DFT results

Ni₃PdSn₄ (space group #11) by DFT (r2SCAN) → bulk modulus 123 GPa
LiZn₁₂ (space group #139) by DFT (r2SCAN) → formation energy 0.0 eV atom⁻¹
Hf₃Ge₂ (space group #127), (201) facet by DFT-PBEsol → surface formation energy 2.0 J/m^2
MgBe2Se3 (space group Cc) by r2SCAN+rVV10 → ρ 3.91 g/cc, E_compound − E_competing phases 53 meV atom⁻¹, atomization energy per atom 4.01 eV atom⁻¹
orthorhombic BiSbSe3 (space group Pnma) by r2SCAN+rVV10 → V/N 28 Å3/atom
Ba₃Ti₃O₈ (space group #65), neutral vacant O site, O-rich by DFT (r2SCAN) → defect formation energy 5.9 eV
Ba₃In₂O₆ (space group #139) by DFT (r2SCAN) → ρ 6.41 g/cc, E_compound − E_competing phases -16 meV atom⁻¹, atomization energy per atom 4.95 eV atom⁻¹
Mg₃ZnSe₄ (space group #31) by DFT (r2SCAN) → V/N 25 Å3/atom
CaMgSb (space group P4/nmm) by r2SCAN+rVV10 → bulk modulus 45 GPa
olivine-type Ca₂SnS₄ by r2SCAN+rVV10 → ρ 2.94 g/cc, E_compound − E_competing phases 22 meV atom⁻¹, atomization energy per atom 4.51 eV atom⁻¹ [expt.: density = 2.9256 g/cm³ (orthorhombic, calculated from X-ray cell)]
Pb6O(BO3)3Br (space group Pbcm) by r2SCAN+rVV10 → ρ 7.54 g/cc, E_compound − E_competing phases 2 meV atom⁻¹, atomization energy per atom 5.20 eV atom⁻¹
ScMg₃ (space group #225) by DFT (r2SCAN) → average vacancy-set energy 0.72 eV